Computed values

With HSE06 ΔSCF on r2SCAN+rVV10 geometries, we obtain for a surface Hf atom (bonded to 4 O and 2 F, and to Cl of the adsorbate; 1.0 Å below the adsorbate-free surface's top heavy atom) beside intact adsorbed ZrCl4 on monoclinic HfO2 with a fluorinated (001) face carrying bridging fluorine at an areal density of 7.6 nm⁻² (coverage 0.95 per nm²) (remark: its lab check passed, but had no case like this; one of several forms of this termination; the surface is metastable, as it has a lower form; its calibration, in a metal, may not carry over; less sure for a transition metal in a compound) a Hf 4f7/2 BE (vs. E_vac of the adsorbate-free surface, one-point calibration to experiment) of 22.65 eV.